First-principles data

## a free-standing (101) film of 2 cation layers cut from tetragonal (P42/nmc) ZrO2, indexed on a 3.6 × 3.6 × 5.2 Å cell, with 4 H2O taken up on each face per 45 Å² cell
r2SCAN on r2SCAN+rVV10 geometries results
remark: not checked against measurements; sensitive to the arrangement of H
magnitude of the difference between its faces' vacuum levels: 0.00 eV

## free-standing (101) slab of monoclinic (P21/c) HfO2 with 8 cation layers, double-sided H2O adsorption, 2 per side per 41 Å² cell
r2SCAN+rVV10 results
remark: not checked against measurements; sensitive to the arrangement of H
magnitude of the difference between its faces' vacuum levels: 0.01 eV
change in ionisation energy from the bare film (from the bulk band edge, mean of both faces): 0.79 eV